Calculated properties

compound, space group, system, method, remark, result
acetylacetonate detachment step on Al–Ru-terminated RuAl(110) (Al(N(CH3)2)2(acac)* → Al(N(CH3)2)2* + acac*), -, acac: acetylacetonate, harmonic transition-state theory on r²SCAN+rVV10//rev-vdW-DF2, the same calculation in rev-vdW-DF2 missed its lab check on barriers; the slab's lower magnetic state isn't used, "log₁₀ of the forward rate constant k_f (s⁻¹) at 200 °C 6.5; log₁₀ of the forward rate constant k_f (s⁻¹) at 300 °C 7.9; log₁₀ of the forward rate constant k_f (s⁻¹) at 400 °C 8.9; common logarithm of the rate constant of the back reaction in s⁻¹ per site, at 300 °C and unit coverages 12.4; log₁₀ of the surface reaction probability per collision from the gas phase at 300 °C 0.0"
amorphous InZnO_x (In/Zn = 5/1), -, "O atom (bonded to 3 In and 1 Zn at 2.11 to 2.23 Å), defect-free, melt-quenched sample 6", r²SCAN with semicore states, such values missed their lab check; a learned potential made the glass, electric quadrupole coupling constant C_Q of the O-17 nucleus 3.01 MHz
an O vacancy near the interface of HfSiO4 on Si(001), -, "2.7 Å into the amorphous HfSiO4 from interface 1, the upper (001) face of Si against HfSiO4, at a site bonded to 2 Hf + 1 Si", DFT (r2SCAN), one site in one model; shallow levels aren't counted; includes a wider rearrangement of the stack; a lower structure may be missing, equilibrium charge state at E_F = E_VBM of Si 2 e; stable charge state at the Si CBM 0.00 e
amorphous InGaO_x (In/Ga = 1/2), -, "Ga atom (bonded to 4 O; to 5 O without the defect; 2.26 Å from the defect) at an O vacancy (charge +2; the missing O was bonded to 3 In and 1 Ga; nearest metals Ga at 2.3 Å, In at 2.3 Å, In at 2.4 Å, In at 2.7 Å and Ga at 2.9 Å)", DFT (r2SCAN), such values missed their lab check; a learned potential made the glass, ⁷¹Ga quadrupolar coupling constant C_Q -19.3 MHz; quadrupolar asymmetry parameter η_Q 0.25
"4H-SiC(0001), with one H on each top Si atom, after replacing 1.0 H per nm² by I", -, 0.98 nm² cell, r²SCAN+rVV10, from a provisional projection; on the hexagonally stacked one of this polytype's two terraces, "initial mean ICOHP of intact Si–C backbonds, surface Si later bonded to 1 added I -7.02 eV; ⟨ICOHP⟩ of intact Si–C backbonds, after modification, surface Si with 1 added I -7.13 eV"
baddeleyite (zirconia), -, "cobalt substituting for zirconium, charge +2, spin 5/2, about C1 symmetry, nucleus: O with 1 Co at 1.73 Å and 2 Zr at 2.26 Å, 1.73 Å from the atom with the most spin", r²SCAN on HSE06 geometries, "a lower, rearranged state exists; the ground state is unsure", eQV_zz/h at the ¹⁷O nucleus -3.34 MHz; net unpaired spin inside the atomic Voronoi polyhedron 0.390 electrons
AlH(CH3)2 adsorbed on Al/Sc-terminated Al3Sc(111) precovered with 8.6 CH3 per nm², -, 1.16 nm² cell, rev-vdW-DF2, "a rough estimate, and no saddle; the path's top lies elsewhere", "energy cost of forcing the molecule through the layer, with respect to the gas 0.52 eV"
ordinary-density a-SiO2 constructed with a bond-switching algorithm, -, "one HF molecule, at one cell's bottleneck, in a ring of 7 Si and 7 O atoms, centred 2.41 Å from the nearest atom of the undisturbed glass, closest contact H to O 1.66 Å", r²SCAN+rVV10, the glass is a bond-switching model, hopping distance for the barrier crossing 2.6 Å; net displacement of the most displaced host atom in the barrier-crossing event 0.1 Å; E_m of that single hop from its higher-energy site (coarser settings) 0.06 eV; single-jump E_a from the more stable side (coarser settings) 0.18 eV
SiH2I2* → SiH2I* + I* on the Si-terminated NiSi2(111) surface with 1.7 PF3/nm² preadsorbed, -, in-plane cell area 1.15 nm², RPBE//rev-vdW-DF2, "an adsorbed state may be short-lived; only an estimate, as no saddle converged; the reactant is unbound in this method, so this means little", transition-state energy relative to the adsorbed reactant 0.33 eV
free-standing wurtzite (P6_3mc) GaN(0001) slab with 6 cation layers, -, "2×2 lateral supercell (A = 35 Å²), Cl⁻ anions added on the positive polar face and H⁺ cations on the negative one, 2 per face", PBEsol on r²SCAN+rVV10 geometries, "not checked against measurements; unsure, as the film's gap is nearly or fully closed in r2SCAN+rVV10; sensitive to the arrangement of H", electron potential energy in vacuum outside the positive polar surface minus that outside the negative one -0.96 eV
α-alumina, #167, "bismuth substituting for aluminum, total magnetic moment 1 μB for q = +1 and 0 μB for q = 0", DFT (r2SCAN), such values missed their lab check, "relaxation energy in charge state +1, from the equilibrium geometry of charge state 0 1.04 eV; Huang–Rhys factor for lattice relaxation after the charge-state change 0 → +1, evaluated in charge state +1 22; energy of the effective phonon mode at charge +1, 1D configuration coordinate for the +1/0 transition 36 meV; relaxation energy in charge state 0, from the equilibrium geometry of charge state +1 1.15 eV; Huang–Rhys factor for lattice relaxation after the charge-state change +1 → 0, evaluated in charge state 0 24; energy of the effective phonon mode at charge 0, 1D configuration coordinate for the +1/0 transition 37 meV"
argutite (germanium dioxide), -, interstitial gold, DD-RSH-CAM, a lower state may be missing; this method missed its lab check on levels, ZPL position for electron capture by a center of charge +3 3.19 eV; E_rel (e⁻ capture at q = +3) 1.80 eV; average phonon energy for electron capture in charge state +3 69 meV; lower bound on the Huang–Rhys factor S for electron capture in charge state +3 25.9; configuration-coordinate crossing-point barrier for electron capture by the +3 charge state 0.27 eV; emission peak energy for radiative electron capture in charge state +3 1.38 eV
ferroelectric o-phase (Pca21) Hf0.5Zr0.5O2 (001) layer between two grounded O-terminated RuO2 (100) contacts, -, "8 cation planes thick, ordered alloy, rutile RuO2 strained to fit the film, abrupt single-domain model, polarization counted from cubic fluorite, with 1/2 O removed and 1/2 N added for each outermost cation at its top interface, polarized toward the top interface", r²SCAN+rVV10, not checked against measurements; the film became distorted at an interface, bulk-averaged out-of-plane polar cation–anion offset Δz_bulk 0.29 Å
B diffusion along the (11-24)[1-100] symmetric tilt grain boundary in hcp Ru, -, -, DFT (r2SCAN), this method missed its lab check, E(substitutional B) − E(most stable B state there) 1.49 eV; energy difference between interstitial B and the most stable state of B there 0.00 eV
amorphous GaZnO_x (Ga/Zn = 2/1), -, "O atom (bonded to 1 Ga and 2 Zn; 2.58 Å from the defect) at interstitial H (charge -1; as H on metal; nearest metals Ga at 1.6 Å, Ga at 2.7 Å, Zn at 3.0 Å, Zn at 3.0 Å and Ga at 3.1 Å)", DFT (r2SCAN), such values missed their lab check; a learned potential made the glass; usually not the lowest form at this charge, electric quadrupole coupling constant C_Q of the O-17 nucleus 5.02 MHz; quadrupolar asymmetry parameter η_Q 0.79
Mg-Zr co-doped wurtzite AlN with 8.33% Mg and 8.33% Zr on the cation sites, -, "(0001) film, +3% biaxial strain, Al40Mg4Zr4N48 SQS cell, homogeneous polarization switching via the h-BN-like structure", DFT (r2SCAN), the same calculation in r2SCAN+rVV10 missed its lab check; real films switch at far lower fields, "intrinsic coercive field from max. dE/dP along the path, forward switching 16.6 MV/cm; intrinsic E_c from the steepest slope of the path (backward) 16.6 MV/cm"
cubic yttrium oxide, -, "aluminum substituting for yttrium, charge +2, spin 1, on the Y site with 6 O at a mean 2.28 Å, about C2 symmetry, nucleus: Y with 6 O at 2.22 to 2.43 Å, 2.24 Å from the atom with the most spin, mean of 2 alike", PBEsol on HSE06 geometries, the isotropic part lacks core polarization, isotropic part of the ⁸⁹Y hyperfine tensor 3.70 MHz; ⁸⁹Y dipolar hyperfine coupling constant T (A∥ = A_iso + 2T) 0.09 MHz
polar orthorhombic (Pca21) HfO2 with Ba on 6.25% of the cation sites and compensating vacancies on 3.12% of the O sites, -, "clamped to the polar phase's (001) plane at +2% biaxial strain, in its own lowest orientation, one quasi-random Hf30Ba2O62 cell", DFT (r2SCAN), not checked against measurements, energy relative to the polar o-phase (Pca2_1) film -18.2 meV per formula unit
wurtzite aluminum nitride, -, "pair made of scandium substituting for aluminum and an aluminum vacancy, charge -1, spin 1, about Cs symmetry, nucleus: N with 3 Al at 1.87 to 1.89 Å, with the most spin, mean of 2 alike", hybrid DFT (HSE06), -, ¹⁴N HFC principal value A_ii (lowest in magnitude) -3.20 MHz; ¹⁴N principal hyperfine coupling constant (middle by magnitude) -3.36 MHz; largest-magnitude principal value of the ¹⁴N hyperfine tensor 51.8 MHz; core-polarization contribution to the ¹⁴N isotropic hyperfine coupling constant -18.2 MHz
S out-diffusion at the ferromagnetic Ni(100) surface, -, "1.8 sulfur atoms per square nanometre, from its most stable site 2.15 to 4.3 Å down to its most stable site on the surface", BEEF-vdW on rescaled rev-vdW-DF2 geometries, not checked against measurements; a host atom moved far off its site; the saddle leads to a state with a displaced host atom, overall electronic energy barrier (w/o ZPVE) 0.00 eV
C diffusion in bulk Ir, -, -, DFT (r2SCAN), this method missed its lab check, "activation energy of diffusion, E_a, with any defect formation energy included 1.55 eV"
TaN (tantalum nitride), #189, "mode I cleavage on (10-11), ε-phase, interplanar spacing at the cut 0.53 Å, symmetric N termination", DFT (r2SCAN), -, broken-bond density 21.5 per nm²; P-wave modulus perpendicular to the plane 636 GPa
initially clean monoclinic WO3(001) with 0.9 HCl per nm² adsorbed, -, "reaction HCl(g) → HCl(surface, split or whole), surface area of 1.08 nm² per cell", r²SCAN+rVV10, not checked against measurements, mean energy of reaction for building up this coverage from zero -0.71 eV
WC (tungsten carbide), #187, "WC-type, uniaxial compression along [10-10], other stress components relaxed", DFT (r2SCAN), past the first instability in r2SCAN, compressive Cauchy stress at a compressive strain of 16% 109.5 GPa; compressive Cauchy stress at a compressive strain of 17% 108.3 GPa; compressive Cauchy stress at a compressive strain of 18% 99.5 GPa
amorphous indium gallium zinc oxide with an atomic ratio of In:Ga:Zn = 1:4:1, -, "O atom (neighbours Ga at 1.83 Å (which has 5 O), Ga at 1.93 Å (6 O), Zn at 2.10 Å (4 O), Ga at 2.12 Å (5 O); 3.88 Å from the defect) at an O vacancy (charge +2; the missing O was bonded to 1 In, 1 Ga and 1 Zn; nearest metals Zn at 2.2 Å, In at 2.4 Å, Ga at 2.7 Å, Ga at 3.2 Å and Ga at 3.8 Å), broadened by 1 eV, energy scale aligned to the experimental peak of ZnO", r²SCAN with half a core hole, such values missed their lab check; a learned potential made the glass, "E_onset (O K-edge, σ = 0.25 Mb) 532.83 eV; E_centroid (O K-edge XAS, 528–548 eV) 539.62 eV; 1st peak energy in O K-XANES (of 3 peaks) 535.2 eV; absorption peak position E_peak at the O K edge (peak 2 of 3) 538.7 eV; O K-edge XANES peak position (peak 3 of 3) 541.3 eV"
the gas-phase ligand exchange RuH(O)F3 + BH3 → RuH2(O)F2 + BH2F, -, -, transition-state theory with Eckart tunneling on ωB97M-V//ωB97X-D3(BJ), "not checked against measurements; a species has a lower, rearranged form; overstated, as the saddle lies below the reactants", common logarithm of the high-pressure limiting rate coefficient in cm³ molecule⁻¹ s⁻¹ at 100 °C -11.4; common logarithm of the high-pressure limiting rate coefficient in cm³ molecule⁻¹ s⁻¹ at 200 °C -11.7; common logarithm of the high-pressure limiting rate coefficient in cm³ molecule⁻¹ s⁻¹ at 300 °C -11.8; common logarithm of the high-pressure limiting rate coefficient in cm³ molecule⁻¹ s⁻¹ at 400 °C -11.9
Si(100)-(2×1):Cl with one Cl per dimer atom, -, "etch step (*Si)2(*SiCl)SiCl + Cl2(g) → (*Si)2SiCl2 + *SiCl2 (Cl2 breaking the Si-Si dimer bond; biaxially strained by -2%), simulation cell of 1.14 nm²", HSE06-D3(BJ)//r²SCAN+rVV10, not checked against measurements, E_ads = E(surface + reactant) − E(surface) − E(reactant) -0.20 eV; reaction energy ΔE_r (product relative to isolated reactants) -1.20 eV
antipolar orthorhombic (Pbca) ZrO2 co-doped with 6.25 cat.% Sr and 12.5 cat.% Ta, -, "zero stress, one Zr26Ta4Sr2O64 special quasirandom structure (SQS)", DFT (r2SCAN), not checked against measurements, smallest of the three pseudocubic lattice parameters 5.059 Å; second-longest pseudocubic lattice parameter 5.113 Å; pseudocubic long-axis length 5.280 Å
amorphous indium gallium zinc oxide with an atomic ratio of In:Ga:Zn = 5:1:6, -, "Ga atom (bonded to 5 O; to 4 O without the defect; 3.31 Å from the defect) at an O vacancy (charge +2; the missing O was bonded to 2 In and 2 Zn; nearest metals Zn at 2.2 Å, In at 2.2 Å, Zn at 2.6 Å, In at 2.6 Å and Ga at 3.3 Å)", LAK on r²SCAN geometries, such values missed their lab check; a learned potential made the glass, ⁷¹Ga quadrupolar coupling constant C_Q -13.2 MHz
ZrS2-supported PtSSe layer (S-Pt-Se upward) in AbC AcB registry, -, "sites labeled bottom to top, uppercase for anions and lowercase for cations, strained to the same lattice parameter", r²SCAN+rVV10, not checked against measurements, vdW gap d_vdW (atomic plane to atomic plane) 2.984 Å; electrostatic potential offset between vacuum plateaus (top minus bottom) 684.4 mV; interlayer C-mode frequency (rigid-layer approximation) 17.6 1/cm; ω_LBM (rigid layers) 35.0 1/cm; interlayer electron transfer (bottom to top) 1.22 ×10¹² cm⁻²
clean NiAl(110) surface, -, "ordered monolayer of the phosphonic acid C10H6F17O3P (R-PO(OH)2 → RPO3H* + ½ H2, R = 1H,1H,2H,2H-perfluorodecyl), 2.89 molecules per square nanometre, with 1 in the computational cell", r²SCAN+rVV10 on rev-vdW-DF2 geometries, not checked against measurements, energy change per molecule on reaction of the gas with the uncoated surface (negative if energy is released) -3.14 eV; work function of the bare surface 4.88 eV
Ti2CN, #141, "interstitial chlorine, Cl replaces C and the displaced C goes off-lattice (lowest-energy site), neighbours 6 Ti/8 N/1 C", DFT (r2SCAN), "rough, from a coarse k-mesh", relaxation volume ΔV_rel 19.3 Å³